Simulation summary

Compound; Case; Functional; Remark; Isotropic hyperfine parameter a for ²⁷Al [MHz]; ²⁷Al anisotropic hyperfine constant b (A∥ = a + 2b) [MHz]
α-aluminum(III) oxide; As_Al, charge -3, spin 1/2, about C1 symmetry, nucleus: Al with 6 O at 1.85 to 2.02 Å, 2.67 Å from the atom with the most spin; DD-PBE0 on HSE06 geometries; "this charge is never the stable one; the isotropic part lacks core polarization"; 14.6; 4.94